Formula  Space group  System  Theory  Remark  Result
process InFI(g) + e⁻ → InI(g) + F⁺(g) + 2e⁻  -  -  CCSD(T)//ωB97X-D3(BJ)  not checked against measurements  thermochemical threshold energy at 0 K 20.18 eV
monoclinic ZrO2 (P21/c) alloyed with Ti at 6.25% of the metal sites  -  clamped to the polar phase's (111) plane at +2% biaxial strain, in its own lowest orientation, one quasi-random Zr30Ti2O64 cell  r2SCAN+rVV10  not checked against measurements  computed band gap (counting any defect levels) 3.6 eV
AlMe2Cl adsorbed on fluorinated rutile GeO2(110), with 5.6 terminal F and 5.6 bridging F per nm²  -  coverage 0.93 per nm², intact  r2SCAN+rVV10  the gap nearly closes, so it's sensitive to the cell and method; at best metastable, as a reacted form is lower in r2SCAN+rVV10  shortest bond from adsorbate Al to surface F 1.87 Å; largest change in Al-C bond length on adsorption 0.056 Å; largest change in Al-Cl bond length on adsorption 0.017 Å
wurtzite AlN with 8.33% Y on the cation sublattice  -  stress-free, one quasi-random Al44Y4N48 cell, uniform polarization reversal through the layered hexagonal structure  r2SCAN+rVV10  -  volume per cation site (at the transition state) 20.66 Å³; c/a ratio (at the transition state) 1.282; computed band gap (at the transition state) 3.3 eV
W substituting for Co at the Σ11 (113)[1-10] symmetric tilt grain boundary in fluorite CoSi2  -  one solute atom per 0.94 nm²  PBEsol  not checked against measurements  segregation energy from a substitutional site in bulk CoSi2 (negative if bound) (most stable site) -1.72 eV
gas-phase reaction SnCl3Br → SnCl3 + Br  -  -  ωB97M-V//PBE0-D3(BJ)  -  bond dissociation enthalpy at 298 K 286.9 kJ/mol; Gibbs energy of reaction at 298 K and 1 bar 246 kJ/mol; Gibbs energy of reaction at 500 K and 1 bar 217 kJ/mol; Gibbs energy of reaction at 700 K and 1 bar 188 kJ/mol
freestanding (010)-oriented monoclinic ZrO2 (P21/c) thin film with a thickness of 6 cation layers  -  with 1 HCl taken up on each face per 27 Å² cell  LDA on r2SCAN+rVV10 geometries  not checked against measurements; sensitive to the arrangement of H  magnitude of the difference between its faces' vacuum levels 0.00 eV
amorphous Si3N4 surface with 4.3 NH2 nm⁻² and 4.3 NH nm⁻²  -  reaction MoCl5 → MoCl5* (in which the surface's Si-N bond parts), 1.16 nm² cell  r2SCAN+rVV10  this method missed its lab check on barriers; includes a surface proton's move; its edge-sharing tetrahedra may be unusually reactive; one patch of a glass that a learned potential made; the slab has a lower form  activation barrier (from the adsorbed state) 1.49 eV
reaction Mo((CH3)3CN)2(N(CH3)2)2* → Mo((CH3)3CN)2(N(CH3)2)* + N(CH3)2* on Mo(110) precovered with 3.4 C2H5 per nm²  -  1.75 nm² cell  harmonic transition-state theory on r2SCAN+rVV10//rev-vdW-DF2  the same calculation in rev-vdW-DF2 missed its lab check on clean surfaces' barriers; the layer rearranges into a higher form than its reference, and a lower one may exist; the barrier may be too high, as the path starts above the reactants' lowest state; may be too fast, as any rise to the separated fragments isn't counted  log10 of the forward rate constant in s⁻¹ (200 °C) 7.6; log10 of the forward rate constant in s⁻¹ (300 °C) 8.6; log10 of the forward rate constant in s⁻¹ (400 °C) 9.4
the gas-phase dissociative ionization e⁻ + SeH(iPr) → Se(iPr) + H⁺ + 2 e⁻  -  -  ωB97M-V//ωB97X-D3(BJ)  not checked against measurements  thermochemical threshold energy at 0 K 16.63 eV
stack of two antiparallel SnSe2 monolayers slipping from the AbC AcB to the AbC BaC stacking sequence  -  at -2% biaxial strain, sites lettered from the bottom, anions in capitals  r2SCAN+rVV10  not checked against measurements  lattice constant (fixed at the lone layer's with this strain) 3.739 Å; change in the electrostatic potential step (vacuum above minus below) -22.5 mV; switchable 2D polarization (half the magnitude of the change in the vertical dipole per area) 0.100 pC/m; interlayer binding energy 16.47 meV/Å²; sliding barrier 16.85 meV per unit cell; sliding barrier per area 1.392 meV/Å²
InGaZnO4 (amorphous, quench rate = 270 K/ps)  -  Ga atom (bonded to 4 O; 3.61 Å from the defect) at an O vacancy holding two H (charge +2; as one H on metal and a hydroxyl; the missing O was bonded to 2 In and 2 Ga; nearest metals Ga at 1.8 Å, In at 2.0 Å, Ga at 2.4 Å, In at 2.6 Å and In at 3.7 Å)  LAK on r2SCAN geometries  such values missed their lab check; a learned potential made the glass  quadrupole coupling C_Q of ⁷¹Ga 18.2 MHz
the 180° domain wall on (10-10) in wurtzite Al0.796B0.204N  -  the zigzag inversion boundary IDB*, one random arrangement of 216 sites  HSE06 on r2SCAN+rVV10 geometries  not checked against measurements  wall energy 234 mJ/m²
Co(0001) (clean surface)  -  Cl atom (in Cl2MoO; bonded to Mo) of the adsorbed product of the step MoO2Cl2 → MoOCl2* + O*, coverage 1.19 per nm²  r2SCAN ΔSCF on r2SCAN+rVV10 geometries  its lab check passed, but had no case like this; the product may have lower forms  core-level Cl 2p3/2 binding energy (from the Fermi level, calibrated to one measured line) 198.18 eV
reaction SiF3-OSi(OH)3 + HF + H3PO4 (aq, Si-O cleavage, SiO2 cluster model)  -  3 further explicit waters, etchant at 1 mol/L, its parts already together, associative path  LC-ωPBE-D3(BJ)/SMD//B3LYP-D4  this method missed its lab check  Gibbs energy of the fourth intermediate relative to the separated reactants (adduct, 25 °C) 26.3 kJ/mol; Gibbs energy of the fifth transition state relative to the separated reactants (Si-O breaks, 25 °C) 35.5 kJ/mol; Gibbs energy of the product complex relative to the separated reactants (25 °C) 17.6 kJ/mol
oxygen interstitial (O_i) in amorphous Ga-Zn oxide with Ga:Zn = 2:1  -  at a site where it rests at charge 0 as a peroxide ion, with O bonded to Ga at 1.89 Å, Ga at 2.00 Å, Zn at 2.45 Å, and O bonded to Zn at 1.97 Å, Ga at 2.07 Å  HSE06  a learned potential made the glass; not checked against measurements, and a related check on crystals missed; one site in one model  transition level above valence band (0/-2) 1.84 eV
reaction Ru(cymene)(chd)(g) + 32 H2O(g) → Ru(s) + 16 CO2(g) + 43 H2(g)  -  chd: 1,3-cyclohexadiene, cymene: p-cymene  optB88-vdW//rev-vdW-DF2  this method missed its lab check, putting depositions too far uphill  electronic reaction energy 14.12 eV; reaction free energy with each gas at 1 bar (200 °C) -6.96 eV; reaction free energy with each gas at 1 bar (300 °C) -9.76 eV; reaction free energy with each gas at 1 bar (400 °C) -12.67 eV
imidazole adsorbed on hydroxylated anatase TiO2(001), with 4.7 terminal OH per nm²  -  coverage 0.78 per nm², intact  r2SCAN+rVV10  not checked against measurements; the real surface's reconstruction is left out  adsorption energy (negative if bound) -1.19 eV
OH/H-terminated Si(100)-(2×1) (one of each per dimer, all OH on the same side of the dimer row)  -  band of the umbrella of CH3 bonded to N (3 modes per cell) at the reacting site after the step O-H* + Hf(NEtMe)4 → O-Hf(NEtMe)3* + HNEtMe, 1.2 nm² cell  PBEsol  not checked against measurements; the product may have lower forms; rough, from few k-points  infrared intensity (per cell, summed over both in-plane directions) 22 km/mol
additional copper atom in the amorphous Zr41Si11N48 matrix  -  relaxed from the largest voids, mean over sites  r2SCAN  a learned potential made the glass  Bader charge of Cu (at rest) 0.02 e; Bader volume of Cu (at rest) 15.0 Å³; magnetic moment of Cu (at rest) 0.0 μB; distance from Cu to its nearest atom (at rest) 2.00 Å
gas-phase dissociative ionization e⁻ + SnEtCl3 → SnCl3⁺ + C2H5 + 2 e⁻  -  -  B2GP-PLYP-D3(BJ)//ωB97X-D3(BJ)  not checked against measurements  thermochemical threshold energy at 0 K 11.44 eV
the product complex of the gas-phase ligand exchange B(CH3)3 + AlH3 → BH(CH3)2 + AlH2(CH3)  -  singlet  r2SCAN-D4//ωB97X-D3(BJ)  not checked against measurements  enthalpy at 298 K relative to the separated reactants -122.3 kJ/mol
cleavage of hydrogen from surface-bound AlH(CH3)2I, with Al(CH3)2I and H both staying adsorbed, on Al3Ti(110) terminated by aluminum  -  -  harmonic transition-state theory on optB88-vdW//rev-vdW-DF2  the same calculation in rev-vdW-DF2 missed its lab check on barriers; a bond is so stretched that an adsorbate may be little more than its pieces  log10 of the forward rate constant in s⁻¹ (200 °C) 10.4; log10 of the forward rate constant in s⁻¹ (300 °C) 10.8; log10 of the forward rate constant in s⁻¹ (400 °C) 11.0
IrGa2  Cmcm  r2SCAN structure, axes a < c < b  PBEsol  -  ballistic conductance per area (across the (111) plane) 0.537 ×10¹⁵ S/m²
an O vacancy with added N near the interface of amorphous HfO2 on monolayer WSe2  -  2.0 Å into the amorphous HfO2 from interface 1  HISS  one site in one model; the defect moves or rebonds away from this site; includes a wider rearrangement of the stack; a lower structure may be missing; not checked against measurements  binding energy (positive if bound) relative to a free N atom (Fermi level at the VBM of monolayer WSe2) 2.82 eV; binding energy (positive if bound) relative to a free N atom (Fermi level at mid-gap of monolayer WSe2) 5.11 eV; binding energy (positive if bound) relative to a free N atom (Fermi level at the CBM of monolayer WSe2) 7.84 eV
Sn-alloyed polar Pca2₁ ZrO2 with Sn on 12.5% of cation sites  -  stress-free, one quasi-random Zr28Sn4O64 cell, uniform polarization reversal with oxygen crossing the cation planes, through Pbcm  HSE06 on r2SCAN+rVV10 geometries  -  computed band gap (at the transition state) 5.3 eV
the gas-phase dissociative ionization e⁻ + RuO2(OH) → RuO2⁺ + OH + 2 e⁻  -  -  B2GP-PLYP-D3(BJ)//ωB97X-D3(BJ)  not checked against measurements  thermochemical threshold energy at 0 K 13.42 eV
Ir  Fm-3m  free-standing 1.09 nm thick (110) film, 8 atomic layers, with 9.5 H atoms/nm² adsorbed in an ordered layer on the top face, 300 K, current along [001]  PBEsol + non-self-consistent spin-orbit coupling on rescaled r2SCAN geometries  not checked against measurements  ballistic conductance per width 13.9 G₀/nm; ballistic conductance per cross-sectional area 0.993 ×10¹⁵ S/m²; ratio to the bulk's ballistic conductance per area 0.510; ratio to the bulk's conductivity (at the same constant relaxation time) 0.222
Si-terminated hexagonal MoSi2(10-11) surface with a layer of adsorbed F atoms  -  1.07 nm² cell  rev-vdW-DF2  -  work function (0.9 per nm²) 5.27 eV; mean Bader charge per adsorbate (0.9 per nm²) -0.88 e
amorphous In-Zn oxide (In:Zn = 1:5)  -  O atom (bonded to 1 In and 3 Zn; 3.13 Å from the defect) at an O vacancy holding one H (charge -1; as H on metal; the missing O was bonded to 4 Zn; nearest metals Zn at 1.8 Å, Zn at 1.9 Å, Zn at 2.1 Å, Zn at 2.7 Å and Zn at 3.1 Å)  LAK on r2SCAN geometries  such values missed their lab check; a learned potential made the glass; it may ionize in a larger cell; metals trap two of the electrons, and in HSE06 such forms are almost never as stable as charge +1  quadrupole coupling C_Q of ¹⁷O -1.72 MHz
fifth transition state in the aqueous cleavage of the Si-N bond of SiF3-NHSiH3 (a cluster model of silicon nitride) by water (helped by H2SO4)  -  3 further explicit waters, etchant at 1 mol/L, its parts already together, associative path; at this point: Si-O breaks and H transfer  B3LYP-D4/C-PCM  -  Si-N distance (bond to the leaving group) 1.929 Å; magnitude of the imaginary frequency 57 cm-1
Lu6Ni2Sn  Immm  r2SCAN structure, axes a < b < c  r2SCAN  -  ballistic conductance per area (across the (001) plane) 0.165 ×10¹⁵ S/m²; ballistic conductance per area (across the (100) plane) 0.187 ×10¹⁵ S/m²; ballistic conductance per area (across the (010) plane) 0.172 ×10¹⁵ S/m²; ballistic conductance per area (across the (110) plane) 0.181 ×10¹⁵ S/m²; ballistic conductance per area (across the (101) plane) 0.181 ×10¹⁵ S/m²; ballistic conductance per area (across the (011) plane) 0.169 ×10¹⁵ S/m²